Simulation summary

With PET-OMat-S (machine-learned potential), we obtain for HfPt2Se5Te [Cm] (remark: doubtful: it relaxed to a cell whose proportions differ from the given one's by over 8%) an E_form of -0.63 eV atom⁻¹.

Calculations on Fe2P-type Pd2Ge with PBEsol yield an E_form of -0.58 eV atom⁻¹.

With LDA, we obtain for Li4H3ZnN3 [No. 44] (remark: doubtful: it includes the strain energy of another functional's geometry) an E_form of -0.67 eV atom⁻¹.

Calculations on SnPt2Se6 [No. 164] with SCAN (remark: doubtful: it includes the strain energy of another functional's geometry) yield an E_form of -0.45 eV atom⁻¹.

Calculations on ordered Ge0.5Sn0.5O2 [No. 65] with MACE-MPA-0+D3(BJ) (machine-learned potential) yield an E_form of -1.87 eV atom⁻¹.

Calculations on Li2BiNbO6 [No. 146] with PBEsol yield an E_form of -1.97 eV atom⁻¹.

Calculations on CdHfRe2Fe2 [No. 6] with PBEsol yield an E_form of 0.01 eV atom⁻¹.

With LDA, we obtain for ordered CdAl2Se1.5S2.5 [No. 8] an E_form of -0.97 eV atom⁻¹.

With TPSS, we obtain for ordered In0.4Ga0.4Al0.2As [No. 8] (remark: doubtful: it includes the strain energy of another functional's geometry) an E_form of -0.30 eV atom⁻¹.

Calculations on Sn2CGe [No. 160] with PBE (remark: doubtful: it includes the strain energy of another functional's geometry) yield an E_form of 0.66 eV atom⁻¹.

Calculations on L12 Fe3Ni [No. 221] with MACE-MPA-0 (machine-learned potential) yield an E_form of 0.04 eV atom⁻¹.

With SevenNet-0 (machine-learned potential), we obtain for scheelite ZrGeO4 an E_form of -2.54 eV atom⁻¹.

Calculations on ordered Hf0.25Ti0.75 [No. 194] with PBEsol yield an E_form of 0.02 eV atom⁻¹.

Calculations on YNbSe4 [No. 10] with PBE+D3(BJ) yield an E_form of -1.12 eV atom⁻¹.

Calculations on InSb [No. 59] with PET-MAD-S 1.6 (machine-learned potential) (remark: doubtful) yield an E_form of -0.05 eV atom⁻¹. Experiment gives InSb (zincblende, F-43m) a formation enthalpy of -30.5 kJ/mol (300 K).

Calculations on GaAlNP [No. 156] with PBEsol yield an E_form of -0.50 eV atom⁻¹.